compound & system & functional & largest F–W–O bond angle [deg] \\
\hline
gaseous WF5(OiPr)⁻ & doublet, anion of: pentafluoro(isopropoxo)tungsten & ωB97X-D3(BJ) & 174 \\